LiRuAl2 in Fm-3m | PET-OMAD-S (machine-learned potential) | bulk elastic modulus: 118 GPa
tetragonal Ga₂AlPSb₂ in #119 | DFT (PBEsol) | m_e*: 0.18 m0